First-principles data

BGeLiO₄ (I-4, tetragonal) (-1.2% (001) biaxial strain) was studied in SevenNet-0 (machine-learned potential), where its strain energy Es equals 1.141 meV per atom and its average in-plane stress (tensile positive) equals -1.474 GPa.